DFT results

| formula | symmetry | theory | result |
|---|---|---|---|
| WRu5 | Amm2 | r2SCAN | absorptive part of the interband relative permittivity at 3 eV 33; absorptive part of the interband relative permittivity at 5 eV 12 |
| Y4PdAl12 | Im-3m | r2SCAN | absorptive part of the interband relative permittivity at 0.5 eV 97; absorptive part of the interband relative permittivity at 0.75 eV 57; absorptive part of the interband relative permittivity at 1 eV 43; absorptive part of the interband relative permittivity at 1.25 eV 33; absorptive part of the interband relative permittivity at 1.5 eV 28; absorptive part of the interband relative permittivity at 2 eV 25 |
| tetragonal CaAu3Sn | P4/nmm | r2SCAN | absorptive part of the interband relative permittivity at 0.5 eV 57; absorptive part of the interband relative permittivity at 0.75 eV 47; absorptive part of the interband relative permittivity at 1 eV 47; absorptive part of the interband relative permittivity at 1.25 eV 37; absorptive part of the interband relative permittivity at 1.5 eV 23; absorptive part of the interband relative permittivity at 2 eV 14 |
| Mo2IrB2 | P4/mbm | r2SCAN | absorptive part of the interband relative permittivity at 3 eV 26; absorptive part of the interband relative permittivity at 5 eV 12 |
| tetragonal MgAu3 | I4/mmm | r2SCAN | absorptive part of the interband relative permittivity at 0.5 eV 105; absorptive part of the interband relative permittivity at 0.75 eV 103; absorptive part of the interband relative permittivity at 1 eV 35; absorptive part of the interband relative permittivity at 1.25 eV 16; absorptive part of the interband relative permittivity at 1.5 eV 11; absorptive part of the interband relative permittivity at 2 eV 7.9 |
| rhombohedral CaNiCuZn | R3m | r2SCAN | absorptive part of the interband relative permittivity at 3 eV 6.0; absorptive part of the interband relative permittivity at 5 eV 3.3 |
| orthorhombic YNiRh | Imma | r2SCAN | absorptive part of the interband relative permittivity at 3 eV 15; absorptive part of the interband relative permittivity at 5 eV 7.5 |
| hexagonal La3IrPt2Zn3 | P-62m | r2SCAN | absorptive part of the interband relative permittivity at 3 eV 12; absorptive part of the interband relative permittivity at 5 eV 7.9 |